Calculated properties

crystal & space group & method & sizes of spin moments (with spin-orbit coupling, Cr) [μB] \\
\hline
CrIrTe & Cmcm & r2SCAN+rVV10 & 2.49 \\